According to r2SCAN meta-GGA, MgIn6Sn5 (Cmmm) has a ħω_p of 7.81 eV, a Fermi-surface rms average of vF of 11.5 ×10⁵ m/s, a λ × ρ0 of 9.74 ×10⁻¹⁶ Ω m², an ωp,min of 7.56 eV, a ħω_p (max) of 8.10 eV and a resistivity–mean free path product along the best axis of 9.24 ×10⁻¹⁶ Ω m². At the r2SCAN meta-GGA level, Ba4Ag3 (R-3m) shows a ħω_p of 2.75 eV, a Fermi-surface rms average of vF of 3.51 ×10⁵ m/s, a λ × ρ0 of 24.4 ×10⁻¹⁶ Ω m², an ωp,min of 2.72 eV, a ħω_p (max) of 2.77 eV and a resistivity–mean free path product along the best axis of 24.1 ×10⁻¹⁶ Ω m².